1. Cu2Pd3V (P4/mmm): PET-MAD-S 1.6 (machine-learned potential) elastic constant C44 96.47 GPa, Poisson's ratio (Hill average) 0.307, longitudinal speed of sound in a polycrystal 4.891 km/s, transverse speed of sound in a polycrystal 2.581 km/s, elastic Debye temperature 360.6 K
2. SnIrTa (F-43m): DFT-LDA elastic constant C44 88.26 GPa, Poisson's ratio (Hill average) 0.327, longitudinal speed of sound in a polycrystal 4.735 km/s, transverse speed of sound in a polycrystal 2.400 km/s, elastic Debye temperature 298.8 K
3. Al2In4As3Sb3 (P3m1): PET-OMat-S (machine-learned potential) elastic constant C44 19.62 GPa, Poisson's ratio (Hill average) 0.294, Vickers hardness (empirical estimate) 3.224 GPa, longitudinal speed of sound in a polycrystal 3.844 km/s, transverse speed of sound in a polycrystal 2.077 km/s, elastic Debye temperature 220.1 K
4. HfTi2SnC4 (P3m1): PET-OMat-S (machine-learned potential) elastic constant C44 55.01 GPa, Poisson's ratio (Hill average) 0.341, longitudinal speed of sound in a polycrystal 5.827 km/s, transverse speed of sound in a polycrystal 2.860 km/s, elastic Debye temperature 392.0 K
5. AuMoTi2 (P4/mmm): PET-MAD-S 1.6 (machine-learned potential) elastic constant C44 67.48 GPa, Poisson's ratio (Hill average) 0.308, longitudinal speed of sound in a polycrystal 4.907 km/s, transverse speed of sound in a polycrystal 2.586 km/s, elastic Debye temperature 340.1 K
6. RbKS (P4_2/mmc): PET-OMAD-S (machine-learned potential) elastic constant C44 7.08 GPa, Poisson's ratio (Hill average) 0.306, longitudinal speed of sound in a polycrystal 3.527 km/s, transverse speed of sound in a polycrystal 1.865 km/s, elastic Debye temperature 188.9 K
7. TiCoAl (I4mm): EAM (force field) (remark: doubtful: it relaxed to a cell whose proportions differ from the given one's by over 8%) elastic constant C44 63.49 GPa, Poisson's ratio (Hill average) 0.321, longitudinal speed of sound in a polycrystal 5.731 km/s, transverse speed of sound in a polycrystal 2.941 km/s, elastic Debye temperature 397.4 K
8. ordered ZnS0.4Se0.4Te0.2 (R3m): Stillinger-Weber (force field) elastic constant C44 31.27 GPa, Poisson's ratio (Hill average) 0.324, longitudinal speed of sound in a polycrystal 5.346 km/s, transverse speed of sound in a polycrystal 2.731 km/s, elastic Debye temperature 320.1 K